First-principles data

BaSrZr2O6 in Fm-3m, on the lattice of BaCaZr2O6 / PBE0@PBE / calculated smallest direct gap 5.851 eV
KLiNb2O6 in R32 / HSE06@PBE / calculated smallest direct gap 3.737 eV